Within r²SCAN with HSE06 band edges, ordered Sn<sub>0.25</sub>Ge<sub>0.75</sub>O<sub>2</sub> [Immm] is found to have a p-type doping limit above the VBM of 1.00 eV and a depth of the n-type pinning level below E<sub>C</sub> of -1.41 eV.
3C-SiC [F-43m] was studied in r²SCAN with HSE06 band edges, where its p-type doping limit above the VBM equals -0.60 eV and its depth of the n-type pinning level below E<sub>C</sub> equals -2.34 eV.
Within r²SCAN with HSE06 band edges, Li<sub>4</sub>Ca(BO<sub>3</sub>)<sub>2</sub> [Pnnm] (remark: only lower bounds) is found to have a p-type doping limit above the VBM of 1.11 eV and a depth of the n-type pinning level below E<sub>C</sub> of 1.14 eV.
Zn<sub>2</sub>GeSiN<sub>4</sub> [P2<sub>1</sub>] was studied in r²SCAN with HSE06 band edges, where its p-type doping limit above the VBM equals 1.45 eV and its depth of the n-type pinning level below E<sub>C</sub> equals 0.55 eV.